First-principles data

- ThBeSn (I4$_{1}$md): r²SCAN E$_{f}$ -0.47 eV/atom
- LaCdI$_{5}$ (C2/m): a calculation of effective masses (r2SCAN on HSE06+D3's structure, without spin-orbit coupling) abs(E$_{v}$↑ − E$_{v}$↓) 0.00 eV
- CsKZrF6 (F-43m): r²SCAN volume per atom 22.0 A^3/atom
- β-AgGaO$_{2}$: at 0 K, r2SCAN maximum r$_{ij}$^S 16.24 pm/V, n³r^S in the optimum orientation 172.9 pm/V, maximum ratio of clamped n³r to the dielectric constant in the field direction 16.07 pm/V
- Li$_{3}$AlF$_{6}$ (R3): BEEF-vdW, an upper bound polar well depth 8.9 meV/atom, polarization switching barrier 17.3 meV/atom
- KNb(BO$_{3}$)$_{2}$ (R$\bar{3}$): r2SCAN+rVV10 net spin moment 0.00 μ_B/atom
- BaO (P6$_{3}$/mmc): DD-r2SCANH with spin-orbit coupling theoretical electronic band gap 4.56 eV [experimental value: BaO (phase not stated): band gap 3.98 eV (2 K, direct, at X)]
- TlNbSeBr$_{4}$ (C2): r²SCAN theoretical electronic band gap 1.85 eV
- ThPd$_{2}$B$_{2}$C (I4/mmm): r²SCAN E$_{hull}$ (compound itself excluded from the hull) 81 meV/atom, electronic DOS g(E$_{F}$) 0.57 per eV per atom
- CaMgP$_{2}$ (R$\bar{3}$m): r²SCAN volume per atom 20.6 A^3/atom
- LiZr$_{2}$N$_{3}$ (Immm): r2SCAN, of the electrons alone, at long wavelengths refractive index 2.984, double refraction 0.305
- LaTiNbO$_{6}$ (Cm): r²SCAN net spin moment 0.00 μ_B/atom